DFT results

When the band of the symmetric C-H stretch of CH3 bonded to N (mixed with the C-H stretch of CH3 bonded to N; 2 modes per cell) at the reacting site after the step N-H* + HfCp(NMe2)3 → N-Hf(C5H5)(NMe2)2* + HNMe2 on (0001) surface of β-Si$_3$N$_4$ bearing 6.0 NH$_2$ and 6.0 NH per square nanometer (1.5 nm² cell) is calculated with r²SCAN+rVV10 (remark: such values missed their lab check in r2SCAN+rVV10; the product may have lower forms), the intensity-weighted mean harmonic frequency is 2920 cm-1, the fundamental frequency in the Morse oscillator model is 2783 cm-1 and the vibrational wavenumber in the harmonic approximation with hydrogen exchanged for deuterium is 2100 cm-1. We ran HSE06 on r²SCAN+rVV10 geometries on a (0001) slab in vacuum with 3 cation layers cleaved from bulk wurtzite AlN (space group P6_3mc) (2×2 cell, with 3 × (OH⁻ added on the positive face and H⁺ added on the negative face) per 33 Å² cell) (remark: not checked against measurements; sensitive to the arrangement of H; the k-mesh can miss a band edge) and found that its depth of the bulk conduction band minimum below the vacuum level of the positive polar face is 0.31 eV and its bulk-referenced electron affinity (negative polarization face) is -0.54 eV.